DFT results

MnFePd2Ni4 (#123), +0.5% equibiaxial strain in (001) by optB88-vdW → magnetization M 1.20 μ_B/atom
VPt8 (#139) by r²SCAN (remark: doubtful: two programs disagree under PBEsol) → optical constant k at λ = 589 nm 5.439
HgSnSTe (#10), in the PbSnSTe lattice by AM05 → DOS within ~0.2 eV of EF 0.311 states/eV per atom
LaNa3Te3 (#148) by r²SCANh → calculated smallest valence-to-conduction band gap at the same k-point 3.321 eV, median energy of optical excitations 5.529 eV